DFT results

Within PBEsol, InPd4Mn2Sb (R-3m) is found to have a volume of 15.9 Å³ per atom.
Ga4HgAs4S (R3m) was studied in PET-OMat-S (machine-learned potential), where its volume equals 24.4 Å³ per atom.
Within PBEsol, Rb2VI5Br (I4mm) is found to have a volume of 36.9 Å³ per atom.
Within PBEsol, Ti3Ir2NiIn2Si (Amm2) (Pm order with 55% unlike pairs) is found to have a volume of 15.3 Å³ per atom.
HfMnSe4 (C2/m) was studied in optPBE-vdW, where its volume equals 24.3 Å³ per atom.
Al2Ni4IrRuC (P4/mmm) was studied in PBEsol, where its volume equals 11.5 Å³ per atom.
Within PET-OMat-S (machine-learned potential), MnCrCaP2 (I-4m2) is found to have a volume of 15.8 Å³ per atom.
Cu7Nb (Fm-3m) was studied in WC, where its volume equals 12.3 Å³ per atom.